crystal; symmetry; method; E_inv (r2SCAN, negative for inverted bands) [eV]
Ca₂SrN₂; No. 164; r2SCAN with spin-orbit coupling; 2.23